DFT results

- Ti2V2C3 in R-3m: r2SCAN+rVV10 Wulff-averaged surface energy 2.53 J m-2, percentage of total facet area from the dominant form in the equilibrium morphology 63 %, equilibrium morphology flatness 1, elongation of the equilibrium morphology 1.01, Wulff shape sphericity Ψ 0.89, nanoparticle formation energy (size 5 nm) -0.604 eV per atom
- NbMn2Ni9 in P4/mmm: r2SCAN Wulff-averaged surface energy 2.31 J m-2, equilibrium morphology flatness 1.07, nanoparticle formation energy (size 5 nm) 0.019 eV per atom
- Sc4Sb3Te in P63/mmc: r2SCAN+rVV10 Wulff-averaged surface energy 1.07 J m-2, equilibrium morphology flatness 1.047, elongation of the equilibrium morphology 1, Wulff shape sphericity Ψ 0.96, nanoparticle formation energy (size 5 nm) -1.002 eV per atom
- Hf4CN in Imma: r2SCAN Wulff-averaged surface energy 1.96 J m-2, equilibrium morphology flatness 1.071, elongation of the equilibrium morphology 1.02, nanoparticle formation energy (size 5 nm) -0.762 eV per atom
- ordered Zr0.75Ti0.25N in Cmmm: r2SCAN Wulff-averaged surface energy 1.524 J m-2, equilibrium morphology flatness 1, elongation of the equilibrium morphology 1.02, Wulff shape sphericity Ψ 0.81, nanoparticle formation energy (size 5 nm) -1.732 eV per atom
- YZr2N3 in C2/m: r2SCAN Wulff-averaged surface energy 1.447 J m-2, equilibrium morphology flatness 1, elongation of the equilibrium morphology 1, Wulff shape sphericity Ψ 0.81, nanoparticle formation energy (size 5 nm) -1.778 eV per atom
- Ta2Nb3Mo2 in I4/mmm: r2SCAN Wulff-averaged surface energy 2.65 J m-2, equilibrium morphology flatness 1.03, elongation of the equilibrium morphology 1, Wulff shape sphericity Ψ 0.95, nanoparticle formation energy (size 5 nm) 0.257 eV per atom
- GdV2O4 in Pnma: r2SCAN+rVV10 Wulff-averaged surface energy 1.81 J m-2, percentage of total facet area from the dominant form in the equilibrium morphology 29 %, equilibrium morphology flatness 1.03, elongation of the equilibrium morphology 1.03, Wulff shape sphericity Ψ 0.945, nanoparticle formation energy (size 5 nm) -2.837 eV per atom